Simulation summary

Within HSE06@PBE, a nanosheet of Ge2BiSb3Te8 in Pm (number of layers: 1) (remark: doubtful) is found to have an IP of 5.31 eV.

Within PBEsol+D3, SnGeSi2O8 in P1 is found to have an electron band mass of 0.69 m₀.